DFT results

r2SCAN meta-GGA run on InGaZnO₄ in the amorphous state, Zn atom (neighbours O at 1.89, 2.01 and 2.10 Å; H at 1.66 Å; nearest metal Ga at 3.02 Å; 1.66 Å from the defect) at an O vacancy holding one H (charge -1; as H on metal; the missing O was bonded to 1 Ga and 2 Zn; nearest metals Ga at 1.8 Å, Zn at 2.1 Å, In at 2.5 Å, Zn at 3.0 Å and Zn at 3.4 Å) (remark: not checked against measurements; a learned potential made the glass; metals trap two of the electrons, and in HSE06 such forms are almost never as stable as charge +1; includes a lasting rearrangement of the glass; without the cell's charged background, about 0.2 eV higher per unit of positive charge; with the core hole its sign may differ) finished: initial-state Zn 1s binding-energy shift (relative to its element's mean in the defect-free film) = 0.90 eV, initial-state Zn 1s binding-energy shift (relative to the same atom without the defect) = 0.80 eV